Nb4Te4SeS (Cm), 1/1 SL by WC -> electronic DOS in a window of about ±0.4 eV centered on the Fermi energy 0.405 states/eV per atom
MoPt2-type Ni2V by r2SCAN+rVV10 -> electronic DOS in a window of about ±0.4 eV centered on the Fermi energy 0.803 states/eV per atom
PdHf4 (I4/mmm) by vdW-DF-C09 -> electronic DOS in a window of about ±0.4 eV centered on the Fermi energy 1.019 states/eV per atom
InScTe2 (R3m) by r²SCAN -> electronic DOS in a window of about ±0.4 eV centered on the Fermi energy 0.215 states/eV per atom